Calculated properties

| Crystal | Symmetry | System | Theory | Remark | Result |
|---|---|---|---|---|---|
| *SiCl4 → *SiCl3 + *Cl over Co(0001) | - | - | r2SCAN+rVV10//rev-vdW-DF2 | the same calculation in rev-vdW-DF2 missed its lab check; DFT didn't follow the whole path | transition-state energy relative to the adsorbed reactant 0.43 eV; Ea,app (from the gas-phase reactant) -0.11 eV |
| rutile SnO2 | P42/mnm | C on O's site, charge +4, atom: Sn with 5 O at 1.99 to 2.36 Å and 1 C at 2.35 Å, 2.1 Å from the defect | r2SCAN meta-GGA | metastable, as the same atoms form a lower defect; a lower, rearranged state exists | QTAIM atomic charge of Sn in the ground state 2.37 e; Bader charge difference Δq of Sn (defective minus pristine crystal) -0.21 e |
| (Ca, Hf)-codoped w-Al0.67Sc0.33N with Ca on 8.33% and Hf on 8.33% of cation sites | - | no applied stress, one SQS realization with cell contents Al24Sc16Hf4Ca4N48, uniformly poled (one domain) | r2SCAN+rVV10 | - | clamped-ion component C33 of the elastic tensor 329 GPa |
| NiCl2(10-14) | - | reaction Ni(THF)* + THF(g) → Ni(THF)2* at a top Ni atom (originally bonded to 5 Cl), 1.44 nm² cell | RPBE//r2SCAN+rVV10 | not checked against measurements | ligand uptake energy (negative = exothermic) 0.92 eV |
| MoO2Br2* dissociation to MoOBr2* + O* on Br/Mo(110) with 5.3 Br atoms/nm² | - | simulation cell of 1.12 nm² in the surface plane | harmonic transition-state theory on RPBE//rev-vdW-DF2 | the layer rearranges into a higher form than its reference, and a lower one may exist; the saddle has no imaginary mode on a rigid slab; may be too fast, as any rise to the separated fragments isn't counted | log10 kf(200 °C) in s⁻¹ 13.0; log10 kf(300 °C) in s⁻¹ 13.1; log10 kf(400 °C) in s⁻¹ 13.1 |
| amorphous In-Ga-Zn oxide (In:Ga:Zn = 5:1:6) | - | O atom (bonded to 2 In and 2 Zn at 1.99 to 2.36 Å), defect-free, quenched sample 4 | LAK on r2SCAN geometries | such values missed their lab check; a learned potential made the glass | nuclear quadrupole coupling constant C_Q of ¹⁷O 3.03 MHz |
| cleavage of hydrogen from surface-bound CH3CH(CH3)NCHCNCH(CH3)CH3, with CH3CH(CH3)NCHCNC(CH3)CH3 and H both staying adsorbed, on NiSi2(111) terminated by silicon | - | - | rev-vdW-DF2 | not checked against measurements | reaction energy for separately adsorbed reactants and products 0.33 eV |
| β-Si3N4(0001) with 6.0 NH2 and 6.0 NH per nm² | - | etch step (*N)2(*NH)SiF + CH2F2(g) → (*N)2SiF2 + *NH(CH2F) (CH2F2 breaking the Si-N back bond (to *NH)), 1.50 nm² cell | ωB97M-V//r2SCAN+rVV10 | r2SCAN+rVV10 missed its lab check on barriers | energy barrier from the adsorbed state 4.10 eV; transition-state energy vs. reactants at infinite separation 3.81 eV; overall activation barrier (maximum energy increase from any state to a subsequent one) 4.10 eV |
| amorphous InGaZnO4 of low density (5.24 g/cm³) | - | Zn atom (bonded to 4 O; to 5 O without the defect; 2.47 Å from the defect) at an O vacancy (charge 0; the missing O was bonded to 2 In and 2 Zn; nearest metals In at 2.1 Å, In at 2.1 Å, Zn at 2.5 Å, Zn at 2.6 Å and Ga at 3.7 Å) | r2SCAN meta-GGA | such values missed their lab check; a learned potential made the glass; includes a lasting rearrangement of the glass | ⁶⁷Zn NMR quadrupolar coupling parameter C_Q 21.4 MHz; electric-field-gradient (EFG) asymmetry η 0.34 |
| anatase TiO2 with 1 Ga for Ti and 1 Ta for Ti in 16 formula units | - | lowest arrangement found, stress-free, space group Pmm2, the ideal anatase cell's axes a ≤ b | PBEsol on r2SCAN+rVV10 geometries | not checked against measurements | mean Born effective charge Z*aa of Ti 6.43 e; avg. Ti Born effective charge (BEC, bb component) 6.49 e; average Born effective charge of Ti along the c axis 5.57 e; mean Born effective charge Z*aa of Ga 3.98 e; avg. Ga Born effective charge (BEC, bb component) 3.87 e; average Born effective charge of Ga along the c axis 3.96 e |
| amorphous In-Ga-Zn oxide (In:Ga:Zn = 2:1:1) | - | O atom (bonded to 1 In, 1 Ga and 1 Zn; 2.74 Å from the defect) at an O vacancy holding one H (charge +1; as H on metal; the missing O was bonded to 2 In and 1 Ga; nearest metals In at 2.1 Å, In at 2.1 Å, Ga at 2.8 Å, Zn at 3.7 Å and Ga at 3.9 Å) | r2SCAN meta-GGA | such values missed their lab check; a learned potential made the glass; includes a lasting rearrangement of the glass | nuclear quadrupole coupling constant C_Q of ¹⁷O 5.19 MHz; electric-field-gradient (EFG) asymmetry η 0.37 |
| Al(CH3)2Cl on Al-terminated Al3Ta(110) | - | - | rev-vdW-DF2 | this method missed its lab check | adsorption energy E_ads (negative = bound) -1.51 eV; ΔEf [Al(s), CH4(g), HCl(g), H2(g) reference] -1.37 eV |
| bare RuAl(110) | - | surface Ru atom (bonded to 6 Al and 4 Ru, and to C and O of the adsorbate; 0.1 Å above the adsorbate-free surface's top heavy atom; one of 3 alike) beside intact adsorbed W(CO)6, coverage 1.00 per nm² | r2SCAN ΔSCF on r2SCAN+rVV10 geometries | its lab check passed, but had no case like this; its calibration, in a metal, may not carry over; at best metastable, as a reacted form is lower | Ru 3d5/2 binding energy (referenced to the Fermi level, calibrated to one measured line) 278.98 eV |
| substitutional S at the W site in a freestanding 2H-WS2 monolayer under a tensile biaxial strain of 2% | - | - | r2SCAN+rVV10 | - | most stable charge state for EF at midgap 0.00 e |
| zincblende GeSi | - | germanium-site lithium | HSE06 hybrid DFT | may be too deep; a charge may not be stable; a less sure level | donor level (0/+) above Ev 0.05 eV; donor level (0/+) below Ec 1.05 eV |
| gaseous Ga(PH3) | - | name: (phosphine)gallium | binary-encounter-Bethe (BEB) theory on Hartree-Fock orbitals with an ωB97M-V threshold | not checked against measurements | total electron impact ionisation cross-section at 8 eV 1.23 Å²; total electron impact ionisation cross-section at 10 eV 2.16 Å²; total electron impact ionisation cross-section at 12 eV 3.12 Å²; total electron impact ionisation cross-section at 15 eV 4.30 Å²; total electron impact ionisation cross-section at 20 eV 6.31 Å²; total electron impact ionisation cross-section at 30 eV 8.43 Å² |